Simulation summary

When LaMnSbN in P4/nmm is calculated with r2SCAN+rVV10, the formation energy is -0.78 eV/atom.
When Tl2BrCl in Fd-3m is calculated with r2SCAN+rVV10, the formation energy is -1.05 eV/atom.